Na2Cd2AsP [P-4m2]; LC-ωPBE (remark: doubtful: it includes the strain energy of another functional's geometry); energy of mixing from NaCdAs and NaCdP in the F-43m structure: 3.172 meV/atom